DFT results

niobium ditelluride [Cmcm] by a learned potential, on slabs that it relaxed and DFT didn't → weighted surface energy ⟨γ⟩ from the Wulff construction (slabs optimised with an ML potential, not with DFT) 0.49 J/m2, area fraction of the dominant facet family in the Wulff shape (MLIP-relaxed slabs, no DFT relaxation) 41 %, flatness of the Wulff polyhedron based on surface slabs relaxed only with a machine-learned force field 2.05, equilibrium morphology elongation (slabs optimised with an ML potential, not with DFT) 1.16, Wulff shape sphericity (MLIP-relaxed slabs, no DFT relaxation) 0.81
columbite-type NiV2O6 [Pbcn] by r2SCAN+U → bulk modulus B 168 GPa
Th4Ir3 [I-43d] by r2SCAN → atomic volume 25 Å³/atom
SrLa3Cr4O12 [Cm] by r2SCAN → maximum local magnetic moment 2.16 Bohr magnetons, magnetisation μ_0M 0.00 T, abs((N_↑ − N_↓)/(N_↑ + N_↓)) at E_F 0.00 %, energy advantage of parallel spin alignment over the best alternative arrangement -56 meV per magnetic atom